Computed values

Task: estimate the GFN1-xTB (tight binding) result for S8 Ti5 Tl1 [C2/m] (ε_biax = -1.2% in the (001) plane).
Answer: average volume per atom 17.4 Å³/atom

Q: What does PET-OMAD-S (machine-learned potential) give for C2 Hf1 Ti1 [Pmmn]?
A: The average volume per atom is 11.1 Å³/atom.

Task: estimate the GGA-PBE result for Co1 Ge1 Ni1 Si1 [P21] (ε_biax = +1.5% in the (010) plane).
Answer: D(E) averaged from about 0.2 eV below to about 0.2 eV above EF 0.455 states/eV per atom

Q: What does SevenNet-0 (machine-learned potential) give for Al1 O3 Sc1 [R32]?
A: The shear modulus (VRH average) is 96.80 GPa, the isotropic Young's modulus in the Voigt–Reuss–Hill (VRH) scheme is 249.3 GPa, the elastic stiffness constant C11 is 345.8 GPa, the elastic stiffness constant C12 is 149.8 GPa, the elastic stiffness constant C13 is 120.7 GPa and the elastic stiffness constant C33 is 296.6 GPa.
When Al1 O3 Sc1 (perovskite, Pnma) is measured, the shear modulus is 140 GPa (isotropic aggregate).

Q: What does GFN1-xTB (tight binding) give for Ge1 Si2 [P3m1] (ε_biax = -2.4% in the (11-20) plane)?
A: The energy relative to the unstrained structure is 13.17 meV per atom and the avg. in-plane stress (+ = tension) is -3.851 GPa.

Task: estimate the HSEsol result for a sheet of CeOTe (remark: doubtful: this k-mesh is coarse for a metal).
Answer: work function φ 5.41 eV

Q: What does GGA-PBEsol give for Al3 As3 In1 P1 [Pm] (uniaxial strain ε = -0.8% along [001])?
A: The first-shell Al bond distance (max.) is 2.480 angstrom and the average Poisson strain is 0.217 %.

Task: estimate the MACE-MPA-0 (machine-learned potential) result for Ag5 Pd4 Sn3 [P3m1].
Answer: average volume per atom 18.0 Å³/atom

Task: estimate the GGA-PBE result for Cd2 S5 Se3 Zn6 [P3m1] (ε_biax = +1% in the (11-20) plane).
Answer: mh* (harmonic average over directions) 0.382 m₀

Q: What does PBE+D3(BJ) give for Au1 I4 In1 [R-3m]?
A: The average volume per atom is 33.5 Å³/atom.

Task: estimate the PBE+D3(BJ) result for S5 Se3 Sn4 [Cm] (uniaxial strain ε = -3% along [010]).
Answer: average volume per atom 23.3 Å³/atom

Task: estimate the GGA-PBE result for Cs1 Ge1 I3 [Pm-3m] (cell parameters taken from CsSnI3).
Answer: K0 8 GPa

Task: estimate the MACE-MPA-0 (machine-learned potential) result for B2 NiSi [Pm-3m].
Answer: shear modulus (VRH average) 16.26 GPa, isotropic Young's modulus in the Voigt–Reuss–Hill (VRH) scheme 47.26 GPa, elastic stiffness constant C11 172.9 GPa, elastic stiffness constant C12 166.2 GPa, elastic stiffness constant C44 39.53 GPa and ν_VRH 0.453
As measured, NiSi (Pnma) has a Young's modulus of 132 GPa (average in polycrystalline thin film).

Q: What does GGA-PBEsol give for Bi1 O2 [P42/mnm]?
A: The D(E) averaged from about 0.2 eV below to about 0.2 eV above EF is 0.380 states/eV per atom.

Task: estimate the r²SCAN+rVV10 result for GeSSe [P3m1].
Answer: K0 41 GPa

Task: estimate the DFT-LDA result for Sr2TiMnO6 [P4/mmm] (+1% uniaxial strain along [100]) (remark: not the ground state).
Answer: average volume per atom 11.1 Å³/atom

Q: What does GGA-PBE give for Al1 N3 Sc2 [P-3m1] (remark: without LO-TO splitting)?
A: The maximum zone-center phonon frequency (no LO-TO splitting) is 686 cm-1.

Q: What does GGA-PBE give for As1 Fe1 Pd1 [P-62m]?
A: The theoretical density is 8.578 g/cc, the nearest-neighbor distance averaged over all atoms is 2.517 angstrom, the unit-cell parameter a is 6.553 angstrom and the mean Fe-site bond distance (CN = 11) is 2.830 angstrom.

Q: What does GGA-PBE give for C1 N2 Nb2 Ti1 [P-3m1]?
A: The D(E) averaged from about 0.2 eV below to about 0.2 eV above EF is 0.421 states/eV per atom.

Q: What does GGA-PBE give for Mg2SnCdO4 [P4/mmm] (remark: doubtful: it includes the strain energy of another functional's geometry)?
A: The formation energy from the elements is -1.56 eV/atom.

Q: What does GGA-PBE give for Cs1 O6 Sn2 Y1 [P4/mmm]?
A: The mh* (harmonic average over directions) is 1.753 m₀.

Task: estimate the GGA-PBE result for Pb1 S1 Se1 Sn1 [Pmm2] (ε_biax = -1.5% in the (001) plane).
Answer: unit-cell parameter a 4.181 angstrom, b 5.931 angstrom, lattice constant c 4.460 angstrom, theoretical density 6.559 g/cc, nearest-neighbor distance averaged over all atoms 2.860 angstrom and min. S–1NN distance 2.742 angstrom

Task: estimate the WC result for Ge1 Si7 Zr4 [C2].
Answer: D(E) averaged from about 0.4 eV below to about 0.4 eV above EF 0.336 states/eV per atom

Task: estimate the GGA-PBEsol result for Ba2BiTaO6 [R-3] (+2% biaxial strain in the (0001) plane).
Answer: electron effective mass m* 0.49 m₀

Task: estimate the GGA-PBE result for Cd2 S1 Se1 [P3m1] (ε_biax = +3% in the (11-20) plane).
Answer: average volume per atom 29.0 Å³/atom

Q: What does DFT-LDA give for Al1 Ga2 In1 P4 [Pm]?
A: The average volume per atom is 21.0 Å³/atom.

Task: estimate the AM05 result for HfNbCrN3 [P3m1] (+2% uniaxial strain along [0001]).
Answer: net magnetization 0.38 μ_B/atom

Q: What does PET-OMat-S (machine-learned potential) give for Al8 Ca1 Co2 Mg1 [Cmmm] (ε_biax = +1% in the (001) plane)?
A: The average volume per atom is 18.0 Å³/atom.

Task: estimate the GGA-PBE result for C2 Ge3 Si4 Sn1 [Cm] (uniaxial strain ε = -1% along [001]).
Answer: average volume per atom 17.3 Å³/atom

Task: estimate the optB88-vdW result for Mg2 Pb3 Se5 [I4/mmm].
Answer: electron effective mass m* 0.20 m₀

Q: What does GGA-PBE give for Au1 Ca2 Ga1 O4 [P4/mmm]?
A: The D(E) averaged from about 0.2 eV below to about 0.2 eV above EF is 0.147 states/eV per atom.

Task: estimate the HSE06@PBE result for 3R-WS2 (1 GPa).
Answer: theoretical energy band gap 1.27 eV
In the lab, WS2 (3R, R3m) at ambient pressure shows an optical gap of 2.07 eV.